First-principles data

CuSe6Cl2 (P-1) by hybrid DFT (HSE06) -> computed band-gap energy 1.36 eV
NbNiRuPt (Pmmm) by DFT (r2SCAN) -> computed band-gap energy 0.00 eV